Rb2Nb(IO3)6 (space group R-3, rhombohedral); r²SCAN; m_e*: 2.70 m_0
C6H4BCl3N2Se (space group C2/m, monoclinic); r2SCAN+rVV10; m_e*: 3.40 m_0